Simulation summary

Compound & Space group & System & Functional & Remark & Result \\
\hline
gas-phase ion-pair formation e⁻ + SiMe2(NHMe) → SiMe(NHMe)⁺ + CH3⁻ + e⁻ & - & - & CCSD(T)//ωB97X-D3(BJ) & not checked against measurements & thermochemical reaction threshold ΔE(0 K) 9.71 eV \\
Si$_{0.5}$Ge$_{0.5}$(100)(2×1) with two H per dimer (one on each atom) & - & etch step (*Si)GeH3 + *Si-H → *Si + *Si + GeH4(g) (GeH4 leaving, with a neighbour's H; once the site has reacted with 2 H2), Ge site with initial Ge-H bond lengths of 1.53, 1.53 and 1.54 Å and Ge-Si of 2.39 Å, cleavage of the 2.39 Å bond, 1.22 nm² surface cell & rev-vdW-DF2//r²SCAN+rVV10 & not checked against measurements; may include the relief of strain in an etched pit; one random arrangement of the alloy & reaction energy (to the adsorbed products, before desorption) 1.35 eV \\
reaction NbH2(Cp)* → NbH(Cp)* + H* on Si-terminated NbSi2(10-12) & - & - & rev-vdW-DF2 & this method missed its lab check; the surface itself rearranges & activation energy (E$_{a}$) relative to the adsorbed reactant state 0.25 eV \\
the gas-phase reaction AlH2(NEtMe) → AlH3 + MeN=CHMe & - & - & CCSD(T)//PBE0-D3(BJ) & not checked against measurements & reaction enthalpy at 298 K 169.9 kJ mol⁻¹ \\
second intermediate in the aqueous cleavage of the Si-O bond of Si(OSiH3)2(CH3)-OSiH3 (a cluster model of a low-k organosilicate) by water (helped by H2PO4⁻) & - & 3 further explicit waters, etchant at 1 mol/L, associative path; at this point: adduct & B3LYP-D4/C-PCM & - & d(Si–O) for the bond to the leaving group 1.878 Å \\
single B-for-Ti substitution 1.3 Å under the terminating Al plane of Al$_{3}$Ti(110) & - & boron relaxes away from the ideal site & RPBE on rescaled rev-vdW-DF2 geometries & the same calculation in rev-vdW-DF2 missed its lab check on pure metals; metastable, as a structure with a displaced host atom lies lower & formation energy of substitutional B at the Ti site relative to BH$_{3}$(g) − 3/2 H$_{2}$(g) and Ti(s) 2.44 eV; energy change on moving the impurity to this site from an equivalent site 4.0 Å below the surface 0.11 eV \\
TiSi & Pnma & Ti-Si divacancy & RPBE & the same calculation in r2SCAN missed its lab check on diffusion in compounds & effective defect formation energy in the stoichiometric compound at 300 °C 3.40 eV \\
gas-phase dissociation HfCp2F2 → HfCp2F + F & - & - & r²SCAN-D4//ωB97X-D3(BJ) & not checked against measurements & bond dissociation energy at 0 K 6.25 eV \\
aqueous-phase [AuCl(OH)]− & - & singlet with a linear ligand arrangement & B3LYP-D4/C-PCM with 12 explicit outer waters & - & average gold–chlorine bond length 2.319 Å; average Au–O(hydroxide) bond length 2.034 Å; n$_{HB}$ donated to outer-shell waters 1; total number of HBs accepted from the outer solvating waters 4 \\
Si2N2O & Cmc21 & vacancy of O next to a vacancy of Si, charge -3, spin 1/2, about C1 symmetry, nucleus: Si with 3 N at 1.74 to 1.76 Å, with the most spin & DD-PBE0 on HSE06 geometries & - & atomic spin population (Voronoi partitioning) 0.688 electrons \\
clean Cu(111) & - & reaction SiMe2(tBu)(NMe2) → C8H20NSi* + H* (by C-H scission; SiMe2(tBu)(NMe2) = (tert-butyl)(dimethylamino)dimethylsilane), in-plane cell area 0.88 nm² & RPBE//r²SCAN+rVV10 & not checked against measurements & E(adsorbed products) − E(separated reactants) 1.67 eV \\
the gas-phase dissociation Ru(CO)4(SMe2) → Ru(CO)3(SMe2) + CO & - & - & ωB97M-V//ωB97X-D3(BJ) & not checked against measurements & bond dissociation energy at 0 K 1.16 eV \\
gas-phase ion-pair formation e⁻ + AlMe2(AsH3) → AlMe2⁻ + AsH3⁺ + e⁻ & - & - & CCSD(T)//ωB97X-D3(BJ) & not checked against measurements & thermochemical reaction threshold ΔE(0 K) 8.99 eV \\
dissociation of adsorbed SiH$_{3}$N(CH$_{3}$)$_{2}$ into adsorbed SiH$_{2}$N(CH$_{3}$)$_{2}$ and H on CH$_{2}$CHCH$_{2}$-precovered Ni/Si-terminated NiSi(111) (1.7 CH$_{2}$CHCH$_{2}$/nm²) & - & slab cell with a surface area of 1.16 nm² & RPBE//rev-vdW-DF2 & - & transition-state energy relative to the gas-phase reactant 0.41 eV \\
Ruddlesden-Popper Sr3Ti2O7 & - & (001) film at -2% biaxial strain, space group Ccce, the ideal Ruddlesden-Popper cell's axes a ≤ b, single domain at 0 K and fixed strain & r²SCAN+rVV10 with PBEsol's Born charges and ε∞ & this method missed its lab check & Tr(ε$_{static}$)/3 52.9; static dielectric constant perpendicular to the film 34.5; zero-frequency relative permittivity along a 62.1; static dielectric constant along b 62.1; static ε$_{r}$ along c 34.5 \\
*CH$_{3}$CNHCH$_{3}$ → *CH$_{3}$CNHCH$_{2}$ + *H over Ru(0001) & - & - & rev-vdW-DF2 & - & C-H bond length in the transition state (breaking bond) 1.49 Å; ν$_{imag}$ of the transition state (magnitude, slab frozen) 973 cm^-1; net charge on the adsorbate at the saddle point (Bader partitioning) -0.41 e; zero-point energy correction to the forward activation energy -0.17 eV \\